## Ga$_3$N$_2$O$_2$F$_{11}$ (#15)
r2SCAN+rVV10 results
average volume per atom: 11.8 A^3/atom